- V-Pd-Au compound VPd$_{6}$Au$_{2}$ in P$\bar{6}$2m: r2SCAN resistivity times mean free path along worst axis 32.5 ×10⁻¹⁶ Ω m²
- BaGaThN3 in P21/m: r2SCAN electron mass (along b) 0.27 m_e, electron mass (at 18° from [101]) 0.32 m_e, electron mass (at 17° from [10−1]) 0.67 m_e